cubic V6Sr4O13 [I-43m] by PBE+U => lattice constant a 9.558 Å